Simulation summary

Q: What does HISS give for vacant O site near the boundary between non-crystalline Al2O3 and non-crystalline In3GaZn2O8 (z = 0.1 Å into a-In3GaZn2O8 (z = 0 at interface 1), bonding neighbors: 1 Al, 1 Ga, 1 In) (remark: one site in one model; shallow levels aren't counted; a lower structure may be missing)?
A: The equilibrium charge state over the entire bandgap of amorphous In3GaZn2O8 is 2 e.